Simulation summary

rhombohedral Ti₃Sb₂(PO₄)₆ (R3) by r²SCAN => convex hull distance ΔE_hull 70 meV atom⁻¹, atomisation energy per atom 5.53 eV atom⁻¹, mass per unit volume 3.42 g cm⁻³, SOC-corrected formation energy -2.448 eV atom⁻¹
CsCa2Cl5 (Immm) by r2SCAN+rVV10 => calculated min. direct gap 5.24 eV
rhombohedral barium hexafluorosilicate (R3̄m) by r²SCAN => electron mass m* in the basal (ab) plane 0.79 m_0, electron effective mass m_e* along the c direction 0.60 m_0
CaRh2GaGe (I4mm) by r²SCAN => density of states at the Fermi level 0.39 per eV per atom